Computed values

Q: What does rev-vdW-DF2 give for the V-for-W substitution in freestanding monolayer 2H-WSe2 (remark: a lower bound, as the guest's own compounds aren't counted; not checked against measurements)?
A: The E_f (q = 0, W-rich, μ_V = μ(bcc V)) is -0.22 eV and the E_f (q = 0, Se-rich, μ_V = μ(bcc V)) is -1.70 eV.